{"compound": "gaseous Ni(PF3)3", "system": "name: tris(trifluorophosphine)nickel", "method": "ωB97M-V without VV10//ωB97X-D3(BJ)", "remark": "not checked against measurements", "mean static electronic polarizability [Å³]": 15.0}